First-principles data

compound; theory; remark; result
phosphorus (010) (Cmce)/sodium fluoride (100) (Fm-3m) interface; r²SCAN+rVV10; -; "work of separation per unit area 0.252 J m-2; shortest nearest-neighbour distance across the interface 3.17 Å; interface dipole 0.329 eV"
P-3m1 Sc2C(0001) on P42/mbc PdSe(001); r²SCAN+rVV10; this method failed a lab check: work of separation; work of separation per unit area 3.59 J m-2
gallium arsenide (110) (F-43m)/tungsten disulfide (0001) (P6_3/mmc) interface; r²SCAN+rVV10; -; "work of separation per unit area 0.250 J m-2; shortest nearest-neighbour distance across the interface 3.38 Å; interface dipole -0.0483 eV"
CaSnF6 (01-12) (R-3)/potassium bismuthide (0001) (P6_3/mmc) interface; r²SCAN+rVV10; -; "work of separation per unit area 0.379 J m-2; shortest nearest-neighbour distance across the interface 2.61 Å; interface dipole 1.73 eV"
titanium diantimonide (112) (I4/mcm)/titanium aluminide (101) (P4/mmm) interface, coincidence cell 3; r²SCAN+rVV10; -; "work of separation per unit area 2.53 J m-2; shortest nearest-neighbour distance across the interface 2.70 Å; work function difference (TiSb2 minus TiAl) 0.140 eV"
Ba3W2O9 (11-20) (R-3c)/barium metasilicate (001) (P2_12_12_1) interface; r²SCAN+rVV10; -; "work of separation per unit area 1.03 J m-2; shortest nearest-neighbour distance across the interface 2.64 Å; interface dipole -1.12 eV"
Cmcm SrSn(010) on Cmc21 Sr2Nb2O7(010); r²SCAN+rVV10; this method failed a lab check: work of separation; work of separation per unit area 1.01 J m-2
titanium (0001) (P6_3/mmc)/CuAl (001) (C2/m) interface; r²SCAN+rVV10; -; "work of separation per unit area 3.62 J m-2; shortest nearest-neighbour distance across the interface 2.59 Å; work function difference (Ti minus CuAl) 0.605 eV"
niobium arsenide (101) (I4_1md)/niobium monoboride (010) (Cmcm) interface; r²SCAN+rVV10; -; "work of separation per unit area 4.00 J m-2; shortest nearest-neighbour distance across the interface 2.27 Å; work function difference (NbAs minus NbB) 0.361 eV"
zinc metatitanate (10-14) (R-3)/cadmium sulfide (110) (F-43m) interface; r²SCAN+rVV10; -; "work of separation per unit area 0.648 J m-2; shortest nearest-neighbour distance across the interface 2.22 Å; interface dipole 0.250 eV"
iron diphosphide (101) (Pnnm)/InGaAs2 (001) (P-4m2) [zincblende (100)] interface; r²SCAN+rVV10; -; "work of separation per unit area 1.73 J m-2; shortest nearest-neighbour distance across the interface 2.30 Å; interface dipole 0.678 eV"
Immm RbO(011) on F-43m ZnSe(110); r²SCAN+rVV10; -; "work of separation per unit area 0.205 J m-2; shortest nearest-neighbour distance across the interface 3.42 Å; interface dipole -1.77 eV"
protactinium nitride (100) (Fm-3m)/silver (111) (Fm-3m) interface; r²SCAN+rVV10; -; "work of separation per unit area 1.93 J m-2; shortest nearest-neighbour distance across the interface 3.11 Å; work function difference (PaN minus Ag) -1.72 eV"
gold (001) coating on tungsten trioxide (001); r²SCAN+rVV10; this method failed a lab check: a work of adhesion's change between two substrates; "interface separation energy 0.500 J m-2; work of adhesion (limited to the metal's work of cohesion) 0.501 J m-2; Young's contact angle 130 degrees"
Ta3AlC2 (0001) (P6_3/mmc)/Ta2AlC (0001) (P6_3/mmc) interface, coincidence cell 2; r²SCAN+rVV10; -; "work of separation per unit area 5.73 J m-2; shortest nearest-neighbour distance across the interface 2.72 Å; work function difference (Ta3AlC2 minus Ta2AlC) -0.0622 eV"
niobium (110) (Im-3m)/CaPdF6 (01-12) (R-3) interface; r²SCAN+rVV10; this method failed a lab check: work of separation; work of separation per unit area 5.85 J m-2
LaPd3 (100) (Pm-3m)/ruthenium (10-10) (P6_3/mmc) interface; r²SCAN+rVV10; -; "work of separation per unit area 3.84 J m-2; shortest nearest-neighbour distance across the interface 2.49 Å; work function difference (LaPd3 minus Ru) 0.0299 eV"
Os(0001) on SnO2(101) (rutile structure); r²SCAN+rVV10; this method failed a lab check: a work of adhesion's change between two substrates; "interface separation energy 2.40 J m-2; work of adhesion (limited to the metal's work of cohesion) 2.40 J m-2; Young's contact angle 110 degrees"
magnesium oxide (100) (Fm-3m)/Cu2ZnGeTe4 (001) (I-4) interface; r²SCAN+rVV10; -; "work of separation per unit area 0.608 J m-2; shortest nearest-neighbour distance across the interface 1.89 Å; interface dipole -1.64 eV"
tungsten ditelluride (001) (Pmn2_1)/indium monoselenide (0001) (R3m) interface; r²SCAN+rVV10; this method failed a lab check: work of separation; work of separation per unit area 0.259 J m-2
F-43m BeSe(100) on I4/mmm Ca4P2O(001); r²SCAN+rVV10; -; "work of separation per unit area 1.23 J m-2; shortest nearest-neighbour distance across the interface 2.11 Å; interface dipole 1.78 eV"
silicon (100) (Fd-3m)/gallium oxide (100) (C2/m) interface; r²SCAN+rVV10; -; "work of separation per unit area 1.13 J m-2; shortest nearest-neighbour distance across the interface 1.69 Å; interface dipole 0.402 eV"
germanium dioxide (10-10) (P3_121)/aluminum phosphide (110) (F-43m) interface; r²SCAN+rVV10; -; "work of separation per unit area 2.02 J m-2; shortest nearest-neighbour distance across the interface 1.68 Å; interface dipole 0.474 eV"
trinickel phosphide (110) (I-4)/Ag2BaS2 (10-11) (P-3m1) interface, coincidence cell 2; r²SCAN+rVV10; this method failed a lab check: work of separation; work of separation per unit area 1.03 J m-2
dirhodium phosphide (111) (Fm-3m)/gold (111) (Fm-3m) interface; r²SCAN+rVV10; -; "work of separation per unit area 2.33 J m-2; shortest nearest-neighbour distance across the interface 2.59 Å; work function difference (Rh2P minus Au) -0.582 eV"
LaRu2 (100) (Fd-3m)/Ca3Ti2O7 (100) (Cmc2_1) interface; r²SCAN+rVV10; this method failed a lab check: work of separation; work of separation per unit area 1.86 J m-2
cesium lead fluoride (100) (Pm-3m)/rubidium bromide (100) (Fm-3m) interface; r²SCAN+rVV10; -; "work of separation per unit area 0.389 J m-2; shortest nearest-neighbour distance across the interface 2.81 Å; interface dipole -0.886 eV"
HZO (001) (P-1) [baddeleyite (001)]/RuIn3 (001) (P4_2/mnm) interface, coincidence cell 3; r²SCAN+rVV10; -; "work of separation per unit area 0.706 J m-2; shortest nearest-neighbour distance across the interface 2.27 Å; interface dipole 0.109 eV"
silver subfluoride (01-11) (P-3m1)/cadmium selenide (110) (F-43m) interface; r²SCAN+rVV10; this method failed a lab check: work of separation; work of separation per unit area 0.891 J m-2
Th2N2Te (101) (I4/mmm)/thallium(I) oxide (0001) (R-3m) interface; r²SCAN+rVV10; -; "work of separation per unit area 0.456 J m-2; shortest nearest-neighbour distance across the interface 3.35 Å; interface dipole -0.625 eV"
antimony selenide (101) (Pnma)/ceria (110) (Fm-3m) interface; r²SCAN+rVV10; -; "work of separation per unit area 0.326 J m-2; shortest nearest-neighbour distance across the interface 2.94 Å; interface dipole 0.316 eV"
BaAg5 (0001) (P6/mmm)/molybdenum diselenide (0001) (P6_3/mmc) interface; r²SCAN+rVV10; this method failed a lab check: work of separation; work of separation per unit area 0.800 J m-2